DFT results

compound, case, theory, remark, result
Al(N(CH3)2)Cl2 on the Al-terminated RuAl(100) surface, -, optB88-vdW//rev-vdW-DF2, the same calculation in rev-vdW-DF2 missed its lab check, "surface binding energy of the adsorbate, E_b (negative if bound) -2.96 eV; ΔE_f (vs. Al(s), CH4(g), NH3(g), HCl(g), H2(g)) -3.80 eV"
1H-AlCaSi, r2SCAN structure, LAK + Boltzmann transport with a constant relaxation time, the same calculation in r2SCAN missed its lab check on Hall coefficients for a constant mean free path; the mean Hall coefficient's sign depends on the scattering that is assumed, "ordinary Hall effect (OHE) coefficient in a weak a-axis magnetic field at 295 K (negative for electrons) 0.695 ×10⁻¹⁰ m³/C; ordinary weak-field Hall coefficient at 295 K with the field along the c axis (negative for electron-like carriers) 0.235 ×10⁻¹⁰ m³/C; 295 K ordinary Hall coeff. (low field, avg. over directions, − for electrons, + for holes) 0.542 ×10⁻¹⁰ m³/C"